Computed values

kutnohorite CaMn(CO3)2 by r2SCAN+U -> volume 11.2 Å³ per atom
Hf4Zr3SbO16 (P1, No. 1) by r2SCAN -> volume 11.7 Å³ per atom
BaMg30B42 (P31m) by r2SCAN -> volume 12.2 Å³ per atom
Cd9(OH)2I2Cl4F10 (P-3m1, No. 164) by HSE06+D3 -> volume 16.9 Å³ per atom
Zr2O3 (P-4m2) by PBEsol -> volume 11.1 Å³ per atom
Ni3Mo4O15 (P-1, No. 2) by r2SCAN+U+rVV10 -> volume 11.7 Å³ per atom
CsSc3HfGeN3 (Cmcm) by r2SCAN -> volume 18.4 Å³ per atom
ordered In0.5Al0.5N (Cm, No. 8) by r2SCAN+rVV10 -> volume 12.7 Å³ per atom
LiHfRh4Ga2 (P4/mmm, No. 123) by r2SCAN -> volume 14.0 Å³ per atom
CdBe3Se4 (P21, No. 4) by HSEsol -> volume 19.0 Å³ per atom
Ti5Re4Hg3 (P4/mmm) by r2SCAN+rVV10 -> volume 16.6 Å³ per atom
Sc2Ti2N3 (R-3m, No. 166) by r2SCAN -> volume 11.8 Å³ per atom
Hf5Os8Ga5 (Cmmm, No. 65) by r2SCAN -> volume 15.7 Å³ per atom
Ni3Si2 (R-3m) by r2SCAN -> volume 12.0 Å³ per atom
Ta3In3C2 (P-3m1, No. 164) by r2SCAN -> volume 16.9 Å³ per atom
LiGeS2 (P-1) by HSE06 -> volume 21.6 Å³ per atom